Computed values

perovskite-type BaZrO3 co-doped on the Ba sublattice with 1 Bi and 1 Li per 8 formula units (zero-stress geometry in P4mm, lowest-energy atomic arrangement found, axes chosen so that apc ≤ bpc ≤ cpc) was studied in PBEsol on r2SCAN+rVV10 geometries (remark: not checked against measurements), where its average barium Born charge along a equals 2.80 e, its mean Born effective charge Z*bb of Ba equals 2.80 e, its avg. Ba Born effective charge (BEC, cc component) equals 2.61 e, its average bismuth Born charge along a equals 4.24 e, its mean Born effective charge Z*bb of Bi equals 4.24 e and its avg. Bi Born effective charge (BEC, cc component) equals 2.97 e.